Calculated properties

[HSE] gallium vacancy in the vicinity of the interface between a pseudomorphic Al0.5Ga0.5N layer and GaN(0001), 4.2 Å into the GaN from interface 2 (N-face (000-1) GaN against Al0.5Ga0.5N), site bonded to 4 N (remark: one site in one model; this method missed its lab check): ε(-1/-2) − E_VBM, Al0.5Ga0.5N = 2.09 eV, EC − Et (-1/-2, Al0.5Ga0.5N) = 2.06 eV, ε(-2/-3) − E_VBM, GaN = 2.24 eV, EC − Et (-2/-3, GaN) = 0.97 eV, ε(-2/-3) − E_VBM, Al0.5Ga0.5N = 2.50 eV, EC − Et (-2/-3, Al0.5Ga0.5N) = 1.64 eV